DFT results

* free-standing (100) slab of polar orthorhombic (Pca21) HfO2 with 6 cation layers, polar axis [001], NH3-covered surfaces (2 NH3/25 Å² each): HSE06 on r2SCAN+rVV10 geometries (remark: not checked against measurements) total energy of the corresponding bulk phase relative to the bulk m-phase (P21/c) 72.4 meV per cation
* free-standing (010) slab of polar orthorhombic (Pca21) Hf0.5Zr0.5O2 with 2 cation layers, c-axis polarization, plane-by-plane Hf/Zr alternation, top and bottom each with 2 × (2 F in place of one O) per 27 Å² cell: LDA on r2SCAN+rVV10 geometries (remark: not checked against measurements) total energy of the corresponding bulk phase relative to the bulk m-phase (P21/c) 43.3 meV per cation
* free-standing cubic (P-43m) ZrO2(111) slab with 4 cation layers, adsorbates: none, symmetry: constrained: PBEsol on r2SCAN+rVV10 geometries (remark: not checked against measurements) total energy of the corresponding bulk phase relative to the bulk m-phase (P21/c) 100.1 meV per cation